Calculated properties

We ran HSE06 hybrid DFT on an ultrathin sheet of At2 Pb1 (space group P6$_3$mc) (layer count 1) and found that its electron affinity χ is 3.66 eV.

When the (11-20) surface of SrSnTeO6 (space group P312) (10.7 Å film) is calculated with HISS+SOC, the electron affinity χ is 4.20 eV.

We ran r2SCAN meta-GGA on the (11$\bar{2}$0) facet of Ga1 In3 N5 Sc1 (space group R3m) (3.4-Å-thick slab) and found that its electron affinity χ is 3.36 eV.

We ran HSE12s on the (110) facet of wolframite-type ScNbO$_4$ (7.3-Å-thick slab) and found that its electron affinity χ is 3.19 eV.

We ran DFT-LDA on the (010) surface of RbTlAu2I4 (space group I222) (12.8 Å film) and found that its electron affinity χ is 3.48 eV.

We ran DFT-LDA on the (101) surface of Zr2N2O (space group I4/mmm) (7.5 Å film) and found that its electron affinity χ is 3.17 eV.

We ran HSE06 hybrid DFT on the (100) surface of CsKPdH4 (space group I-4m2) (12.1 Å film) and found that its electron affinity χ is 1.44 eV.

When the (11$\bar{2}$0) facet of Al1 As2 Ga4 P3 (space group R3m) (7.8-Å-thick slab) is calculated with TM, the electron affinity χ is 4.15 eV.

We ran DFT-LDA on the (11$\bar{2}$0) facet of ordered AlP$_{0.75}$As$_{0.25}$ (space group P3m1) (3.9-Å-thick slab) and found that its electron affinity χ is 3.97 eV.

When the (110) facet of As1 Ga1 In1 N1 (space group Pmc2$_1$) (9.9-Å-thick slab) is calculated with r2SCAN+D4, the electron affinity χ is 4.43 eV.

When the (10$\bar{1}$0) facet of wurtzite LiBr (14.3-Å-thick slab) is calculated with PBEsol+D3, the electron affinity χ is 2.10 eV.

When the (110) facet of K1 Li1 Te2 Zn1 (space group C2/m) (8.3-Å-thick slab) is calculated with TASK, the electron affinity χ is 1.30 eV.

We ran vdW-DF2 on the (110) facet of δ-TaNO (9.7-Å-thick slab) and found that its electron affinity χ is 4.60 eV.

We ran PBEsol+D3 on the (10$\bar{1}$0) facet of Ca1 Cs1 I3 (space group R$\bar{3}$c) (10.0-Å-thick slab) and found that its electron affinity χ is 1.86 eV.

When the (010) surface of Cd5S2SeTe2 (space group Cm) (4.3 Å film) is calculated with HISS+SOC, the electron affinity χ is 3.27 eV.

When the (100) surface of NbAsO5 (space group P4/n) (13.2 Å film) is calculated with optB86b-vdW, the electron affinity χ is 5.40 eV.